Computed values

According to r²SCAN ΔSCF on r²SCAN+rVV10 geometries, a surface O atom (bonded to 3 Al, and to C of the adsorbate; level with the adsorbate-free surface's top heavy atom) beside intact adsorbed C2H2 on bare α-Al2O3(0001) (coverage 0.73 per nm²) has an E_B(O 1s) (adsorbate-free surface E_vac = 0, calibrated to one experimental line) of 537.06 eV, a ΔBE(O 1s) vs. the substrate peak of 1.72 eV, a ΔBE_initial(O 1s) vs. substrate peak of 1.49 eV and a final-state relaxation term in BE(O 1s) − BE(substrate O 1s) of 0.23 eV. According to r²SCAN ΔSCF on r²SCAN+rVV10 geometries, a surface O atom (bonded to H and Ge, and to Hf of the adsorbate; level with the adsorbate-free surface's top heavy atom; one of 2 alike) beside intact adsorbed HfCl4 on Ge(100)-(2×1) with every dimer capped by one OH and one H, the OH groups aligned on one side of the row (adsorbed at a surface density of 0.78 × 10¹⁴ per cm²) (remark: its lab check passed, but had no case like this; at best metastable, as a reacted form is lower) has an E_B(O 1s) (adsorbate-free surface E_vac = 0, calibrated to one experimental line) of 536.81 eV. At the HSE06 ΔSCF on r²SCAN+rVV10 geometries level, an O atom (bonded to C and Hf, and to Zr of the surface) of intact adsorbed Hf(MeCp)2Me(OMe) on hydroxylated m-ZrO2(-111) at a bridging OH coverage of 4.5 nm⁻² (adsorbed at a surface density of 0.75 × 10¹⁴ per cm²) (remark: its lab check passed, but had no case like this) shows an E_B(O 1s) (adsorbate-free surface E_vac = 0, calibrated to one experimental line) of 535.75 eV and a ΔBE(O 1s) vs. the substrate peak of 1.12 eV. According to PBEsol ΔSCF on r²SCAN+rVV10 geometries, a surface O atom (bonded to 2 H and Al; donating an H bond to Cl, donating an H bond to O; level with the adsorbate-free surface's top heavy atom) beside intact adsorbed SiCl4 on OH-terminated AlN(0001) with H2O replacing OH on one in four of the top Al atoms (adsorbed at a surface density of 1.00 × 10¹⁴ per cm²) (remark: its lab check passed, but had no case like this; the slab has an unscreened polarization field; the surface is metastable, as it has a lower form; partly dissociated, with a bond stretched by over 18%; the slab's own field lowers the top's lines by roughly 0.55 eV against the substrate's; a bond of the surface opens) has an E_B(O 1s) (adsorbate-free surface E_vac = 0, calibrated to one experimental line) of 537.76 eV. According to HSE06 ΔSCF on r²SCAN+rVV10 geometries, a surface O atom (bonded to Si, and to Ga of the adsorbate; 0.3 Å below the adsorbate-free surface's top heavy atom) beside the adsorbed product of the step O-GaCl2* + H → O-GaCl* + HCl (earlier: GaCl3 monomer binds at O-H and loses Cl as HCl) on α-cristobalite SiO2(101) with 4.9 single silanols per nm² (coverage 0.61 per nm²) (remark: its lab check passed, but had no case like this; the product may have lower forms) has an E_B(O 1s) (adsorbate-free surface E_vac = 0, calibrated to one experimental line) of 536.72 eV and a ΔBE(O 1s) vs. the substrate peak of -1.23 eV. At the HSE06 ΔSCF on r²SCAN+rVV10 geometries level, a surface O atom (bonded to 2 Ti, and to Mg of the adsorbate; level with the adsorbate-free surface's top heavy atom; one of 2 alike) beside intact adsorbed MgCp2 on clean (101)-oriented anatase-type TiO2 surface (adsorbed at a surface density of 0.86 × 10¹⁴ per cm²) (remark: its lab check passed, but had no case like this; partly dissociated, with a bond stretched by over 18%) shows an E_B(O 1s) (adsorbate-free surface E_vac = 0, calibrated to one experimental line) of 535.59 eV and a ΔBE(O 1s) vs. the substrate peak of -0.06 eV. At the r²SCAN ΔSCF on r²SCAN+rVV10 geometries level, an O atom (in C5HF6O2; bonded to C, and to 2 Hf of the surface) of reacted hexafluoroacetylacetone (enol) (split into C5HF6O2 (on Hf and O) and H (on O)) on bare m-HfO2(001) surface (adsorbed at a surface density of 0.95 × 10¹⁴ per cm²) (remark: its lab check passed, but had no case like this; the surface is metastable, as it has a lower form; other products may be lower) shows an E_B(O 1s) (adsorbate-free surface E_vac = 0, calibrated to one experimental line) of 537.28 eV, a ΔBE(O 1s) vs. the substrate peak of 1.23 eV, a ΔBE_initial(O 1s) vs. substrate peak of 0.62 eV and a final-state relaxation term in BE(O 1s) − BE(substrate O 1s) of 0.61 eV. At the PBEsol ΔSCF on r²SCAN+rVV10 geometries level, a surface O atom (bonded to 3 La, and to Zr of the adsorbate; 0.4 Å below the adsorbate-free surface's top heavy atom) beside the adsorbed product of the step O-Zr(C5H5)(NMe2)2* + H2O → O-Zr(C5H5)(NMe2)(OH)* + HNMe2 (earlier: ZrCp(NMe2)3 binds at O-H and loses NMe2 as HNMe2) on hydroxylated hexagonal La2O3(0001), with 10.0 OH per nm² (coverage 0.83 per nm²) (remark: its lab check passed, but had no case like this; one of several forms of this termination; the surface is metastable, as it has a lower form; the product may have lower forms; a little less sure, as it converged slowly) shows an E_B(O 1s) (adsorbate-free surface E_vac = 0, calibrated to one experimental line) of 532.51 eV.